First-principles data

Mo-for-Ni substitution at the (011) twin interface in MnP-type NiSi, solute at the most compressed Ni site of the GB, 1 atom per 0.66 nm²
functional: r²SCAN
remark: not checked against measurements
segregation energy E_seg (zero: solute substituting in bulk NiSi, negative: bound): 0.27 eV